Simulation summary

Calculations on rhombohedral CdGa4P4S (R3m, #160) (for T = 300 K) with r2SCAN meta-GGA yield a κ_lat (a axis) of 29 W m-1 K-1, a phonon thermal conductivity along b of 29 W m-1 K-1 and a lattice thermal conductivity along [001] of 11 W m-1 K-1.

With r2SCAN meta-GGA, we obtain for orthorhombic strontium gallium sulfide (Sr2Ga2S5) (Pbca, #61) (for T = 300 K) a κ_lat (a axis) of 1.7 W m-1 K-1, a phonon thermal conductivity along b of 1.3 W m-1 K-1 and a lattice thermal conductivity along [001] of 1.7 W m-1 K-1.

Calculations on holes in orthorhombic magnesium zinc oxide (Mg2ZnO3) (Cmc21, #36) with r²SCAN+SOC yield a thermoelectric power (TEP) at 600 K with doping of 1e+18 per cubic centimetre of 842 μV/K, a thermoelectric power (TEP) at 600 K with doping of 1e+19 per cubic centimetre of 643 μV/K, a thermoelectric power (TEP) at 600 K with doping of 1e+20 per cubic centimetre of 447 μV/K and a thermoelectric power (TEP) at 600 K with doping of 1e+21 per cubic centimetre of 261 μV/K.

With r²SCAN+U, we obtain for rhombohedral Ni2CoTeO6 (R3, #146) (for T = 300 K) a 3rd-order/2nd-order force ratio in percent for thermal displacements with classical statistics of 14, a four-phonon scattering as a percentage of all scattering of heat-carrying phonons of 4 and a percentage contribution of tunneling to thermal conductivity of 2.

With r2SCAN meta-GGA, we obtain for Bi3Cu2Sb3O14 (R-3m) (remark: has imaginary modes; may be too low, without LO-TO splitting) a phonon cutoff frequency of 790 1/cm.

With r2SCAN meta-GGA, we obtain for η′-Cu6Sn5 (for T = 300 K) a 3rd-order/2nd-order force ratio in percent for thermal displacements with classical statistics of 24, a four-phonon scattering as a percentage of all scattering of heat-carrying phonons of 9 and a percentage contribution of tunneling to thermal conductivity of 22.

Calculations on electrons as charge carriers in L12 ZrPt3 (Pm-3m, #221) with r²SCAN+SOC (remark: The undoped crystal's own electrons and holes change the coefficient by 10 μV/K or more up to 10²¹ per cm³ at 300 K, up to 10²¹ at 600 K and up to 10²¹ at 900 K, and the second set's often at heavier doping and lower temperature too. Those values hang on the overlap, and on giving electrons and holes the same relaxation time. HSE06 gives these bands no gap) yield a thermoelectric power (TEP) at room temperature with doping of 1e+18 per cubic centimetre of -13 μV/K, a thermoelectric power (TEP) at room temperature with doping of 1e+19 per cubic centimetre of -13 μV/K, a thermoelectric power (TEP) at room temperature with doping of 1e+20 per cubic centimetre of -17 μV/K and a thermoelectric power (TEP) at room temperature with doping of 1e+21 per cubic centimetre of -19 μV/K.

With r2SCAN meta-GGA, we obtain for orthorhombic zinc platinum oxide (ZnPt3O6) (Cmmm, #65) a phonon cutoff frequency of 779 1/cm, an average phonon wavenumber of 390 1/cm, an equivalent Debye temperature for the first phonon frequency moment of 748 K, a maximum phonon gap width Δω_max of 9 1/cm, a zero-point energy of 72.5 meV atom⁻¹ and a constant-volume specific heat capacity at 298 K of 0.243 J/(g K).